First-principles data

Compound	Symmetry	System	Functional	Remark	Result
Si	-	N_i–C_Si pair, charge 0, spin 1/2, about C1 symmetry, nucleus: Si with 1 N at 1.73 Å, 1 C at 1.91 Å and 1 Si at 2.37 Å, with the most spin	DD-PBE0 on HSE06 geometries	-	spin-up minus spin-down electron count in the atom's Voronoi cell 0.379 electrons
monoclinic HfO2	P21/c	vacancy of O next to interstitial H, charge -2, spin 1/2, on the O site with 4 Hf at a mean 2.20 Å, about C1 symmetry, nucleus: Hf with 7 O at 2.05 to 2.33 Å and 1 H at 2.49 Å, 5.67 Å from the atom with the most spin	DD-PBE0 on HSE06 geometries	-	spin-up minus spin-down electron count in the atom's Voronoi cell 0.001 electrons
beta-Si3N4	P63/m	Ge on Si's site next to O on N's site, charge 0, spin 1/2, on the N site with 3 Si at a mean 1.73 Å, about Cs symmetry, nucleus: Si with 4 N at 1.71 to 1.76 Å, 2.78 Å from the atom with the most spin, mean of 2 alike	DFT-HSE06	this charge is never the stable one	spin-up minus spin-down electron count in the atom's Voronoi cell 0.002 electrons; d-orbital spin population in the atom's PAW sphere 0.001 electrons
4H-SiC	-	B_C–B_C pair, 4H polytype, charge -1, spin 1/2, on the quasi-cubic site of C and the quasi-cubic site of C, about Cs symmetry, nucleus: Si with 4 C at 1.88 to 1.89 Å, 4.78 Å from the atom with the most spin, mean of 2 alike	PBEsol on HSE06 geometries	-	spin-up minus spin-down electron count in the atom's Voronoi cell 0.009 electrons
N2 O1 Si2	Cmc21	Vac_N defect, charge -2, spin 1/2, about C1 symmetry, nucleus: Si with 1 O at 1.63 Å and 3 N at 1.72 to 1.74 Å, 5.13 Å from the atom with the most spin	DFT-HSE06	-	spin-up minus spin-down electron count in the atom's Voronoi cell 0.011 electrons; net s-electron spin within the atom's projector augmented-wave sphere 0.004 electrons; p-orbital spin population in the atom's PAW sphere 0.005 electrons
Ga1 In1 O4 Zn1	P2/m	Vac_In–Hf_In pair, Ga and Zn ordered in rows, charge -1, spin 1/2, on the In site with 6 O at a mean 2.19 Å and the In site with 6 O at a mean 2.19 Å, about C1 symmetry, nucleus: In with 6 O at 2.13 to 2.21 Å, 5.06 Å from the atom with the most spin	DFT-HSE06	-	spin-up minus spin-down electron count in the atom's Voronoi cell 0.000 electrons
cubic In2O3	-	Cu_In defect, charge +1, spin 3/2, on the In site with 6 O at a mean 2.18 Å, about C1 symmetry, nucleus: Cu with 6 O at 1.99 to 2.08 Å, part of the defect and with the most spin	PBEsol on HSE06 geometries	the ground state is unsure; not a gapped ground state in this method	spin-up minus spin-down electron count in the atom's Voronoi cell 0.888 electrons
quartz (SiO2)	P3221	O_i–P_Si pair, charge 0, spin 1/2, about C2 symmetry, nucleus: Si with 4 O at 1.61 Å, 3.39 Å from the atom with the most spin	PBEsol on HSE06 geometries	-	spin-up minus spin-down electron count in the atom's Voronoi cell 0.000 electrons